formula & symmetry & case & method & remark & result \\
\hline
tetragonal Mo5W4Zr & #123 & - & DFT-PBEsol & - & lowest zone-centre optic mode frequency (negative when imaginary) 53.31 cm⁻¹ \\
orthorhombic AuPd & #51 & (100) face, 11.7 Å film & EAM (force field) & - & surface energy γ 1.20 J/m² \\
tetragonal Al4CoRh2 & #123 & neutral antisite Co on the Rh sublattice (CoRh) (site 2 of 2), 28-atom cell, from the pure elements & MS2 & doubtful: it includes the strain energy of another functional's geometry & defect formation energy 1.05 eV \\
tetragonal Ga2HfNb2 & #127 & (100) face, 14.0 Å film & DFT-HSE06 & doubtful: it includes the strain energy of another functional's geometry & surface energy γ 2.69 J/m² \\
monoclinic AgAuCuSn & #11 & - & PET-OMAD-S (machine-learned potential) & - & lowest zone-centre optic mode frequency (negative when imaginary) 33.38 cm⁻¹ \\
Zn2Ga2Al3 & C2/m & (100) surface, 5.7 Å film & DFT-r2SCAN & - & mean NN distance 2.645 angstrom; vertical distance between the film's topmost and bottommost nuclei 4.910 angstrom; minimum nearest-neighbour distance 2.610 angstrom \\
tetragonal CuNpOP & #129 & Lu on the Np site (LuNp), 1 in 8 & DFT (LDA) & doubtful: it includes the strain energy of another functional's geometry & energy of substitution -1.41 eV \\
tetragonal NbW & #129 & (100) face, 11.3 Å film & DFT-HSE06 & - & electronic density of states near the Fermi level (within about 0.2 eV) 0.680 states/eV per atom \\
orthorhombic GaPt3Zn2Zr3 & #38 & - & DFT-r2SCAN & - & heat of formation -0.97 eV atom⁻¹ \\
monoclinic Al5Cu7Zr & #5 & - & DFT-r2SCAN & - & electronic density of states near the Fermi level (within about 0.4 eV) 0.272 states/eV per atom \\
AsPdY & - & (100)-oriented slab, about 14 Å thick (on the ordered crystal's own axes) & vdW-DF3-opt2 & - & theoretical Eg 0.00 eV \\
tetragonal CdMgTe2 & #123 & - & PBEsol+SOC & - & electronic density of states near the Fermi level (within about 0.4 eV) 0.351 states/eV per atom; formation energy referenced to the Fm-3m phases of CdTe and MgTe 11.08 meV/atom \\